1. Si dangling bond (backed by three O) with added O near the interface of SiO2 on Si0.75Ge0.25(110) strained to Si, 4.3 Å into the a-SiO₂ from interface 2: HISS (remark: one site in one model; the site was built around H, so may be tight; a lower structure may be missing; not checked against measurements) energy change upon passivation, with atoms supplied by or released as O₂ molecules and the Fermi energy at the center of the Si₀.₇₅Ge₀.₂₅ bandgap (negative when exothermic) -2.89 eV, passivation reaction energy (negative if exothermic) from H2O, releasing H2 (Fermi level at mid-gap of Si0.75Ge0.25) -0.13 eV